DFT results

[PBEsol at r2SCAN's lattice] HfO2 in Pca21, Ta on Hf's site next to interstitial H, charge -3, C1 symmetry: bond length H-Ta (at the defect) = 1.796 Å